{"formula": "tetragonal Ca₂Pt₃ZnGe₄", "sg": "P4̄m2", "xc": "DFT-r2SCAN", "ΔE_f [eV/atom]": -0.73}
{"formula": "tetragonal Rh₂NiAl", "sg": "P4/mmm", "xc": "DFT-r2SCAN", "Rh 4d contribution to N(E_F) in states per eV per Rh atom": 1.02, "Ni 3d contribution to N(E_F) in states per eV per Ni atom": 1.33, "Al 3p contribution to N(E_F) in states per eV per Al atom": 0.052}
{"formula": "Cm3CoAl3Ge2", "sg": "P-62m", "xc": "DFT-r2SCAN", "minimum cobalt–aluminum bond distance d_min [Å]": 2.63, "minimum aluminum–germanium bond distance d_min [Å]": 2.80, "shortest Cm–Co bond length [Å]": 2.82}
{"formula": "orthorhombic Tb₂Ni₂Zn", "sg": "Immm", "xc": "DFT-r2SCAN", "remark": "metallic, and in good metals electrons carry most of the heat", "B/G": 2.83, "v_l [km/s]": 3.90, "speed of sound (transverse waves) [km/s]": 1.91, "average sound velocity [km/s]": 2.14, "Debye characteristic temperature [K]": 243, "κ_ph,min [W/m·K]": 0.62}
{"formula": "K2MoO2(P2O7)", "sg": "C2/c", "xc": "DFT-r2SCAN", "electron density-of-states effective mass [m_e]": 24, "N_C (300 K) [cm⁻³]": 2.9e+21, "energy difference between the first and second conduction bands [eV]": 0.00, "m*_DOS,h [m_e]": 20, "effective density of states in the valence band at 300 K [cm⁻³]": 2.2e+21, "E(VB) − E(VB−1) [eV]": 0.00}
{"formula": "Nb5Ga4", "sg": "P63/mcm", "xc": "DFT-r2SCAN", "average Bader charge of Nb [e]": 0.71, "average Bader charge of Ga [e]": -0.88}
{"formula": "Sc4TiAs5", "sg": "I4/m", "xc": "DFT-r2SCAN", "occupied As 4p band centre relative to E_F [eV]": -3.15}
{"formula": "Ra2BrCl3", "sg": "P-4m2", "xc": "r2SCAN+rVV10", "minimum radium–chlorine bond distance d_min [Å]": 3.25, "minimum radium–bromine bond distance d_min [Å]": 3.31}